Simulation summary

With LAK + Boltzmann transport with a constant relaxation time, we obtain for Mo<sub>3</sub>B<sub>2</sub> in P4/mbm (r2SCAN structure) (remark: the same calculation in r2SCAN missed its lab check on Hall coefficients for a constant mean free path) a 295 K ordinary Hall coeff. (low field, B along a, − for electrons, + for holes) of -1.21 ×10⁻¹⁰ m³/C, an ordinary part of the weak-field Hall coefficient at 295 K for H//c (R<sub>H</sub> < 0 if electron-like) of -2.28 ×10⁻¹⁰ m³/C and an ordinary R<sub>H</sub> at 295 K (low-field limit, directional average, negative if electron-like) of -1.57 ×10⁻¹⁰ m³/C.